1. Ga₃AlPAs₃ in Pmm2, no. 25, using the Ga₃AlPSb₃ cell parameters: r2SCAN ⟨dNN⟩ 2.576 angstrom, mean distance between the arsenic site and the 4 closest atoms 2.599 angstrom
2. Mg2MoInO6 in R3, +2% biaxial strain in the (0001) plane, other dimensions held: r2SCAN ⟨dNN⟩ 2.014 angstrom, shortest Mg–neighbor distance in the first coordination shell 2.042 angstrom, maximum distance from Mg to its first-shell neighbors 2.240 angstrom